First-principles data

rhombohedral Ga6AlN7 (R3m), silicon at the nitrogen position (site 1 of 7), 14.3% Si doping | optB86b-vdW | theoretical gap between filled and empty levels 0.000 eV
Ti8PdSi2Sb4 (C2), neutral Pd-on-Sb antisite, 30-atom cell | DFT-PBEsol (remark: doubtful: it relaxed to a cell whose proportions differ from the given one's by over 8%) | density of states within about 0.4 eV of the Fermi level 0.991 states/eV per atom
orthorhombic NbWMo4 (Cmm2), (100)-oriented surface, 9.5-Å-thick slab | DFT (r2SCAN) | work function 4.01 eV
tetragonal MnAu2Al (P4/mmm), rhenium at the manganese position, substituted fraction x = 1/8 | WC (remark: not the ground state; doubtful: it includes the strain energy of another functional's geometry) | substitution energy 1.85 eV
half-Heusler HfPtPb, (110)-oriented surface, 11.3-Å-thick slab | DFT (r2SCAN) | surface energy 1.62 J/m²
rhombohedral NaIrPb2O6 (R3), neutral interstitial hydrogen, 40-site supercell | DFT (LDA) | density of states within about 0.4 eV of the Fermi level 0.371 states/eV per atom
triclinic BaAu2SnSe3S (P1) | hybrid DFT (HSE06) | theoretical band gap 1.74 eV
triclinic RbCrCl3 (P-1) | HISS (remark: not the ground state) | theoretical widest gap near the Fermi level 4.253 eV | theoretical gap between filled and empty levels 4.253 eV | largest spin moment on one atom 3.624 μB